First-principles data

HSE06 gives a nitrogen-for-sulfur substitution in trigonal ordered ZnSe₀.₅S₀.₅ (space group P3m1) an E(0/−) - E_VBM of 0.13 eV and an E_CBM - E(0/−) of 2.53 eV.
r2SCAN with HSE06 band edges gives La on Sr's site in SrCa5O6 (space group C2/m) an E(+/0) - E_VBM of 5.16 eV and an E_CBM - E(+/0) of 0.03 eV.
r2SCAN+rVV10 with HSE06 band edges predicts that O on Br's site in NaBr·2H2O (space group P21/c) (remark: further charges may be stable) has an E(+/−) - E_VBM of 1.85 eV and an E_CBM - E(+/−) of 3.89 eV.
r²SCAN predicts that Al on Zr's site next to N on O's site in monoclinic ZrO2 (space group P21/c) (remark: Al_Zr–N_O(+6) has rearranged away from the named sites; Al_Zr–N_O(+6) may not be converged; Al_Zr–N_O(+4) has rearranged away from the named sites) has an E(6+/4+) - E_VBM of 0.02 eV.
HSE06 predicts that a lithium-for-magnesium substitution in tetragonal SrMgSbF (space group P4/nmm) has an E(0/−) - E_VBM of 0.03 eV and an E_CBM - E(0/−) of 1.65 eV.
r²SCAN predicts that the strontium-aluminum pair (Sr_Hf–Al_Zr) in monoclinic ordered Hf₀.₅Zr₀.₅O₂ (space group Pc) (an ordered alloy) (remark: the host may rearrange around Al_Zr–Sr_Hf(0); the host may rearrange around Al_Zr–Sr_Hf(-1)) has an E(0/−) - E_VBM of 0.61 eV.
r2SCAN+rVV10 with HSE06 band edges gives V on Cd's site in Cd4Te3Se (space group P-43m) an E(+/0) - E_VBM of 0.80 eV and an E_CBM - E(+/0) of 0.64 eV.
r2SCAN+rVV10 with HSE06 band edges gives Nb vacancy in NbS4 (space group C2/c) (remark: further charges may be stable; From another starting structure this defect rearranged the whole cell, so a lower form exists, its energies are upper limits, and its levels may be wrong) an E(0/−) - E_VBM of 0.76 eV, an E_CBM - E(0/−) of 0.84 eV, an E(−/2−) - E_VBM of 1.36 eV and an E_CBM - E(−/2−) of 0.25 eV.